- Mn1 Ni1 (P4/mmm), +1.5% uniaxial deformation along [001]: DFT (PBEsol) largest local spin magnetic moment μ_spin 2.673 μ_B, total energy per atom referenced to zero strain 1.375 meV atom⁻¹, uniaxial stress (tension positive) 2.899 GPa